Computed values

formula  space group  functional  calculated band gap [eV]
Mg3NiNb2O9  #150  HSE06 hybrid DFT  4.65
YIn30MoSe40S8  #1  HSE06 hybrid DFT  0.78
LuCdAsSe  #62  DD-r²SCANH with spin-orbit coupling  1.80
Sc2WO6  #150  HSE06 hybrid DFT  4.62
GeO(SO4)  #15  HSE06 hybrid DFT  5.56
Pb16PdZr3Ti12O48  #99  r²SCANh  1.92
Cr2Hf2VReO16  #2  HSE06 hybrid DFT  3.28
Cu2Cd2Zn5GeS10  #25  DD-r²SCANH with spin-orbit coupling  0.88
MgSn2Te4  #166  r²SCAN+rVV10  0.00
MgBe2H6  #72  HSE06 hybrid DFT  6.28
SrBe3O4  #190  GW (G₀W₀@r²SCAN)  6.78
BaCaH4  P21/m  PBE0  3.86